First-principles data

When trigonal AlN3Sc2 (P-3m1) ((0001)-plane biaxial strain: -0.5%) is calculated with r²SCAN, the perpendicular strain ε⊥ along the (0001) normal is 0.184 %.
We ran PET-MAD-S 1.6 (machine-learned potential) on Ti2RuAl5 (Cmmm) and found that its wavenumber of the lowest-lying optical phonon at the Brillouin zone centre (negative if imaginary) is 113.6 cm-1.
We ran rev-vdW-DF2 on Hg2Zn3S4Se (Imm2) and found that its atomic volume is 23.2 Å³/atom.
When monoclinic Bi2GeIn2 (C2/m) (lattice fixed to that of In2SnBi2) is calculated with HSE06 (remark: doubtful), the density of states N(E) averaged over approximately EF ± 0.2 eV is 0.345 states/eV per atom.
When MgSc2GeO6 (P-3m1) (-1.6% biaxial strain in the (0001) plane) is calculated with LDA, the atomic volume is 11.3 Å³/atom.
We ran PBEsol on trigonal AgCuZn (P3m1) and found that its incompressibility is 125 GPa.
We ran r²SCAN on tetragonal AsGa4NSb2 (I-42m) and found that its atomic volume is 22.0 Å³/atom.
When rhombohedral Co3RuY2 (R-3m) (lattice fixed to that of Sc2RuCo3) is calculated with PBEsol, the wavenumber of the lowest-lying optical phonon at the Brillouin zone centre (negative if imaginary) is 116.2 cm-1.
We ran r2SCAN+rVV10 on rhombohedral ordered Sn0.5Ge1.5O3 (R3) and found that its ρ_calc is 5.053 g/cm^3, its mean NN distance is 1.933 Å, its lattice constant a is 5.032 Å, its lattice constant c is 19.44 Å, its average bond length from Sn to its 3 closest atoms is 2.045 Å and its average bond length from Ge to its 3 closest atoms is 1.951 Å.
We ran AM05 on cadmium gallate spinel (remark: without LO-TO splitting) and found that its highest-frequency Γ mode without LO–TO splitting is 692 cm-1.
We ran MS2 on tetragonal BeGe2MgP4 (I-4) ((110)-plane biaxial strain: -2%) and found that its theoretical direct band gap is 1.364 eV.
When MnNi7 (Fm-3m) is calculated with HSE03, the net magnetic moment μ is 1.17 Bohr magnetons per atom.
When AuIn4AlSe8 (P-42m) is calculated with PET-OMAD-S (machine-learned potential) (remark: without LO-TO splitting), the highest-frequency Γ mode without LO–TO splitting is 353 cm-1.
When Zr2Ti2CoIrSi4 (C222) is calculated with MACE-MPA-0 (machine-learned potential) (remark: without LO-TO splitting), the highest-frequency Γ mode without LO–TO splitting is 468 cm-1.
We ran PBEsol on PtNi2Ga3 (P4/mmm) and found that its formation energy from the elements is -0.43 eV atom⁻¹.
We ran PBEsol on rhombohedral Ge4Sn3 (R-3m) and found that its formation energy from the elements is 0.04 eV atom⁻¹.